Calculated properties

| formula | case | theory | remark | BDE at 0 K [eV] |
|---|---|---|---|---|
| the gas-phase dissociation HfCl3(dmp) → HfCl2(dmp) + Cl | dmp: 3-dimethylaminopropyl | r2SCAN-D4//ωB97X-D3(BJ) | not checked against measurements | 5.33 |